First-principles data

Within r2SCAN meta-GGA, Ru-substituting Ag at the [001] symmetric tilt Σ5 (310) grain boundary in CsCl-type RuAl (solute coverage of one atom per 0.84 nm²) (remark: not checked against measurements) is found to have an E_seg,min (from a substitutional site in bulk RuAl, negative if bound) of -0.02 eV.